Calculated properties

compound  space group  system  method  total (electronic + ionic) dielectric constant
ordered Rb0.5K0.5LiSe  P4mm, #99  biaxially strained by +3% in the (110) plane  r²SCAN+D3(BJ)  8.4
RbKBr2  R-3m  -  DFT (r2SCAN)  4.8
Sr2CdO3  I4/mmm, #139  pressurized to 4 GPa  DFT (r2SCAN)  31.7
RbAsS2  Cc, #9  -  DFT (PBEsol)  7.9